Compound & Space group & System & Theory & Remark & Result \\
\hline
a-GaZnO (Ga:Zn = 2:1) & - & O atom (neighbours Ga at 1.79 Å (which has 3 O), Zn at 1.91 Å (4 O), Zn at 2.07 Å (4 O); 1.72 Å from the defect) at an O vacancy holding one H (charge 0; as H on metal; the missing O was bonded to 2 Ga and 1 Zn; nearest metals Zn at 1.6 Å, Ga at 1.9 Å, Ga at 2.2 Å, Zn at 3.3 Å and Zn at 3.6 Å) & r2SCAN meta-GGA & a learned potential made the glass; this form is never the stable one in HSE06 & net s spin on the atom (in its PAW sphere) 0.004 electrons; net p spin on the atom (in its PAW sphere) 0.099 electrons \\
(001)-oriented Si$_{0.25}$Ge$_{0.75}$ (2×1 surface, H-capped apart from the active site) & - & band of the umbrella of GeH3 bonded to Si (2 modes per cell) at the reacting site after the step Ge2H6(g) → GeH3* + GeH3* (at the two atoms of one dimer (bare Si and bare Si)), 2.5 nm² per periodic cell & DFT (PBEsol) & not checked against measurements; the product may have lower forms; rough, from few k-points & infrared intensity (per cell, summed over both in-plane directions) 260 km/mol \\
surface reaction NH$_{3}$_ads → NH$_{2}$_ads + H_ads on single-crystal Mo(111) & - & - & rev-vdW-DF2 & not checked against measurements & reaction energy (each species adsorbed separately) -0.69 eV \\
the gas-phase dissociative electron attachment e⁻ + HO2 → OH⁻ + O & - & parent molecule: hydroperoxyl radical & B2GP-PLYP-D3(BJ)//ωB97X-D3(BJ) & not checked against measurements & thermochemical threshold energy at 0 K 0.90 eV \\
non-crystalline InGaZnO$_{4}$ & - & O atom (bonded to 3 In and 1 Ga; 3.56 Å from the defect) at an O vacancy holding one H (charge -1; as H on metal; the missing O was bonded to 1 In, 1 Ga and 1 Zn; nearest metals In at 1.5 Å, Ga at 1.6 Å, Ga at 2.6 Å, Ga at 3.5 Å and Ga at 3.6 Å) & r2SCAN meta-GGA & such values missed their lab check; a learned potential made the glass; the structure isn't a minimum in HSE06; metals trap two of the electrons, and in HSE06 such forms are almost never as stable as charge +1 & quadrupole coupling C_Q of ¹⁷O -2.30 MHz; field-gradient asymmetry η 0.85 \\
(Sr, Ti)-codoped w-AlN with Sr on 12.5% and Ti on 12.5% of cation sites & - & stress-free, Al$_{36}$Sr$_{6}$Ti$_{6}$N$_{48}$ SQS supercell, one configuration & HSE06 hybrid DFT & the same calculation in r2SCAN+rVV10 missed its lab check & electromechanical coupling kt² 5.1 % \\
hydrogen-passivated Si(100)-2×1 surface with a single H on every dimer atom & - & P atom (in Cl2P; bonded to 2 Cl, and to Si of the surface) of reacted PCl3 (split into Cl2P (on Si) and Cl (on Si)), θ = 0.85 nm⁻² & r2SCAN ΔSCF on r2SCAN+rVV10 geometries & its lab check passed, but had no case like this; other products may be lower; less sure, as electrons probably drifted into a level that the hole pulls down & core-level P 2p3/2 binding energy (from the vacuum level of the adsorbate-free surface, calibrated to one measured line) 136.21 eV \\
monoclinic (P21/c) Hf0.5Zr0.5O2 with Ca on 3.12% of the cation sites and compensating vacancies on 1.56% of the O sites & - & clamped to the polar phase's (001) plane at +1% biaxial strain, in its own lowest orientation, one quasi-random Zr16Hf15CaO63 cell & r2SCAN+rVV10 & - & density 7.692 g/cm³; effective polar phonon frequency 336 cm-1 \\
a-In–Ga–Zn–O with cation ratio In:Ga:Zn = 1:3:2 & - & Ga atom (bonded to 4 O; 3.06 Å from the defect) at interstitial H (charge -1; as H on metal; nearest metals Ga at 1.5 Å, Zn at 2.6 Å, Ga at 3.0 Å, Ga at 3.0 Å and Ga at 3.1 Å) & HSE06 on r2SCAN geometries & such values missed their lab check; a learned potential made the glass; usually not the lowest form at this charge & quadrupole coupling C_Q of ⁷¹Ga 18.9 MHz \\
polar orthorhombic (Pca21) HfO2 with Dy on 18.8% of the cation sites and compensating vacancies on 4.69% of the O sites & - & stress-free, one quasi-random Hf26Dy6O61 cell, single domain, axis 1 the long one and 3 along the polarization as counted from fluorite & HSE06 hybrid DFT & not checked against measurements; the polar phase is strongly distorted & piezoelectric constant e33 -0.19 C/m²; piezoelectric constant e31 0.08 C/m²; piezoelectric constant e32 -0.18 C/m²; piezoelectric constant e15 0.20 C/m²; piezoelectric constant e24 0.58 C/m² \\
GaN (P63mc) with Mg on 1.39% of the Ga sites (6.1×10²⁰ cm⁻³) & - & periodic array of neutral dopants, at the undoped r2SCAN lattice, no spin-orbit coupling & TASK on r2SCAN geometries & not checked against measurements & number of free holes per dopant 1 \\
single copper atom on the (100) face of palladium & - & - & transition-state theory on RPBE with PBEsol's prefactor & the same calculation in r2SCAN+rVV10 missed its lab check on barriers; the slab's magnetism may be an artefact & rate per path of hopping in the easiest direction (25 °C) 200 s⁻¹; rate per path of hopping in the easiest direction (100 °C) 23000 s⁻¹; rate per path of hopping in the easiest direction (250 °C) 5.3e+06 s⁻¹; rate per path of hopping in the easiest direction (400 °C) 1.1e+08 s⁻¹ \\
SiFBr + Br channel of gas-phase SiFBr$_{2}$ dissociation & - & - & B2GP-PLYP-D3(BJ)//ωB97X-D3(BJ) & not checked against measurements & bond dissociation energy at 0 K 2.10 eV \\
HfO$_{2}$ in the tetragonal P42/nmc phase with 12.5% gallium and 12.5% niobium substitution on the cation sublattice & - & stress-free, Hf$_{24}$Ga$_{4}$Nb$_{4}$O$_{64}$ SQS supercell, one configuration & DFT (PBEsol) & the same calculation in r2SCAN+rVV10 missed its lab check; the tetragonal cell is distorted, and is tetragonal only on average; the cell is held, and may deform if free; linear only in small fields & mean static permittivity (at fixed strain) 49.4; lowest principal static permittivity (at fixed strain) 20.2; middle principal static permittivity (at fixed strain) 60.9; highest principal static permittivity (at fixed strain) 67.1 \\
t-Hf$_{0.5}$Zr$_{0.5}$O$_{2}$:La (P42/nmc) with 6.25% La on the cation sublattice and 1.56% charge-compensating V_O on the O sublattice & - & epitaxially strained to the (111) plane of the polar phase at 0% biaxial strain, in its own lowest-energy orientation, single Hf$_{15}$Zr$_{15}$La$_{2}$O$_{63}$ SQS & r2SCAN+rVV10 & the tetragonal cell is distorted, and is tetragonal only on average & volume per cation site 34.13 Å³; mean in-plane stress (positive if tensile) 1.1 GPa \\
perovskite PbTiO3 & - & stress-free, space group P4mm, pseudocubic axes a ≤ b ≤ c & PBEsol on r2SCAN+rVV10 geometries & not checked against measurements; functionals give different forms of the perovskite cell & mean Born effective charge of O along a -3.26 e; mean Born effective charge of O along b -3.26 e; mean Born effective charge of O along c -2.86 e \\
a-InGaO (In:Ga = 3:1) & - & In atom (bonded to 6 O; 3.14 Å from the defect) at interstitial H (charge +1; as a hydroxyl; nearest metals Ga at 2.3 Å, In at 2.6 Å, In at 2.8 Å, In at 3.0 Å and In at 3.0 Å) & HSE06 on r2SCAN geometries & such values missed their lab check, which had only other elements; a learned potential made the glass & quadrupole coupling C_Q of ¹¹⁵In 270 MHz \\
tetragonal (P42/nmc) ZrO2 with Dy on 6.25% of the cation sites and compensating vacancies on 1.56% of the O sites & - & stress-free, one quasi-random Zr30Dy2O63 cell & HSE06 hybrid DFT & the same calculation in r2SCAN+rVV10 missed its lab check & mean static permittivity (at fixed strain) 44.0; lowest principal static permittivity (at fixed strain) 21.0; middle principal static permittivity (at fixed strain) 54.4; highest principal static permittivity (at fixed strain) 56.5 \\
Rh2Si & Pnma & interstitial Si, Si-Si dumbbell on Si's site, lowest such form found & r2SCAN + dilute-defect thermodynamics with r2SCAN vibrations & not checked against measurements & log10 of the equilibrium concentration per lattice site at 400 °C (stoichiometric crystal) -28.1; log10 of the equilibrium concentration per lattice site at 400 °C (0.2 at.% excess Rh) -33.4; log10 of the equilibrium concentration per lattice site at 400 °C (0.2 at.% excess Si) -17.7 \\
the aqueous cleavage of the Si-O bond of Si(OH)2-O in the ring Si(OH)2O(SiH2O)2 (a cluster model of strained SiO2) by HF2⁻ & - & 3 further explicit waters, etchant at 1 mol/L, associative path & PBE0-D3(BJ)/SMD//B3LYP-D4 & this method missed its lab check & Gibbs energy of the reactant complex relative to the separated reactants (25 °C) 10.7 kJ/mol; Gibbs energy of the first transition state relative to the separated reactants (Si-F forms, 25 °C) 47.4 kJ/mol; Gibbs energy of the intermediate relative to the separated reactants (adduct, 25 °C) 30.6 kJ/mol; Gibbs energy of the second transition state relative to the separated reactants (Si-O breaks and H transfer, 25 °C) 40.2 kJ/mol; Gibbs energy of the product complex relative to the separated reactants (25 °C) -8.5 kJ/mol \\
Zr3Au2Al & Fd-3m & r2SCAN structure & LAK & - & mean Fermi velocity 2.10 ×10⁵ m/s \\
amorphous silicon nitride with excess silicon and 13 at.% incorporated H (SiN:H, simulated as Si$_{52}$N$_{56}$H$_{16}$) & - & one H2O molecule, at the bottleneck of one simulation cell, in a ring of 8 Si and 6 N, centered 1.73 Å from the nearest atom of the unperturbed glass, shortest contact H–H 1.19 Å & r2SCAN+rVV10 & not checked against measurements; the glass is a bond-switching model; for the intact gas, which may also react with the glass & barrier to permeation (highest point of the easiest path through the glass, relative to the free gas) 4.20 eV; barrier to diffusion (highest point of the easiest path through the glass, relative to the lowest site) 4.82 eV; zero-point correction to the barrier to permeation 0.08 eV \\
hydroxyl-covered (0001) face of alpha-Al$_{2}$O$_{3}$ bearing 15.3 bridged OH groups per square nanometre & - & surface O atom (bonded to 2 Al, and to Hf of the adsorbate; accepting an H bond from O; 0.1 Å above the adsorbate-free surface's top heavy atom; one of 2 alike) beside the adsorbed product of the step O-H* + O-Hf(OH)3* → (O)2Hf(OH)2* + H2O (earlier: HfCl4 binds at O-H and loses Cl as HCl, then H2O replaces the grafted group's Cl with OH, releasing HCl (three times)), θ = 0.73 nm⁻² & r2SCAN+rVV10 & the product may have lower forms & shortest bond length O-Al 1.79 Å; longest bond length O-Al 2.04 Å; bond length O-Hf (to the adsorbate) 1.95 Å; hydrogen-bond length from H to its acceptor (accepted from O) 2.23 Å \\
gaseous Hf(CH2SiH2CH2SiH2N(CH3)2)(N(CH3)2)2Cp & - & - & ωB97X-D3(BJ) & - & dipole moment 3.14 D \\
unsupported (100) nanosheet comprising 8 cationic layers of t-Hf$_{0.5}$Zr$_{0.5}$O$_{2}$ (P42/nmc) & - & indexed on a 3.6 × 3.6 × 5.2 Å cell, Hf and Zr in alternate planes, in-plane lattice relaxed, with areas as cut, bare & HSE06 on r2SCAN+rVV10 geometries & not checked against measurements; the film left that phase as it relaxed, and what it became depends on the search & excess energy per surface area (mean of both faces, relative to the crystal) 0.720 J/m²; energy relative to the bulk monoclinic (P21/c) phase 332.7 meV per cation; magnitude of the difference between its faces' vacuum levels 0.00 eV \\
RuO4 adsorbed on a free monolayer of MoS2 & - & coverage 0.72 per nm², intact & r2SCAN+rVV10 & - & net Bader charge on the adsorbate -0.08 e; vacuum level shift on adsorption 0.08 eV \\
4H-SiC & - & (Cl$_\text{C}$–v$_\text{Si}$) defect complex, 4H polytype, charge +2, spin 3/2, on the hexagonal site of Si and the quasi-cubic site of C, about Cs symmetry, nucleus: Si with 4 C at 1.84 to 1.89 Å, 1.84 Å from the atom with the most spin, mean of 4 alike & r2SCAN on HSE06 geometries & a state with opposed spins is lower; the ground state is unsure; the isotropic part lacks core polarization & isotropic ²⁹Si hyperfine coupling a 11.0 MHz; axial ²⁹Si hyperfine coupling b (A∥ = a + 2b) 0.20 MHz \\
reaction Ta((CH3)3CN)(NH3)* → Ta((CH3)3CN)(NH2)* + H* on N-terminated ε-TaN(10-11) & - & - & harmonic transition-state theory on rev-vdW-DF2 & this method missed its lab check on barriers & log10 of the forward rate constant in s⁻¹ (200 °C) 7.9; log10 of the forward rate constant in s⁻¹ (300 °C) 8.7; log10 of the forward rate constant in s⁻¹ (400 °C) 9.3; log10 of the backward rate constant in s⁻¹ (300 °C, per site at unit coverages) -5.9 \\
one Li atom on a perfect, vacancy-free 1H-NbS$_{2}$ ML sheet (freestanding) & - & - & rev-vdW-DF2 & the same calculation in r2SCAN+rVV10 missed its lab check & binding energy (at its deepest site, against the free atom, positive if bound) 3.76 eV; energy relative to the free atom (at the transition state for passing through) 0.46 eV; energy relative to bulk Li (at its deepest site) -2.20 eV; energy relative to bulk Li (at the transition state for passing through) 2.02 eV \\
gas-phase ion-pair formation e⁻ + WCl5(NCMe) → WCl4(NCMe)⁺ + Cl⁻ + e⁻ & - & NCMe: acetonitrile & B2GP-PLYP-D3(BJ)//ωB97X-D3(BJ) & not checked against measurements & thermochemical threshold energy at 0 K 6.42 eV \\
the reaction Al(CH2CHCH2)I2* → AlI2* + CH2CHCH2* on Al/Ir-terminated IrAl(110) & - & - & harmonic transition-state theory on optB88-vdW//rev-vdW-DF2 & the same calculation in rev-vdW-DF2 missed its lab check on barriers & log10 of the forward rate constant in s⁻¹ (200 °C) 4.1; log10 of the forward rate constant in s⁻¹ (300 °C) 5.7; log10 of the forward rate constant in s⁻¹ (400 °C) 6.9; log10 of the backward rate constant in s⁻¹ (300 °C, per site at unit coverages) 6.1; log10 of the reaction probability per collision from the gas (300 °C) 0.0 \\
HfCl$_{4}$(ads) on clean Ni(100) & - & not dissociated, surface concentration 1.04E14 cm-2 & r2SCAN+rVV10 & - & shortest bond from adsorbate Hf to surface Ni 2.28 Å; shortest bond from adsorbate Cl to surface Ni 2.29 Å; largest change in Hf-Cl bond length on adsorption 0.179 Å \\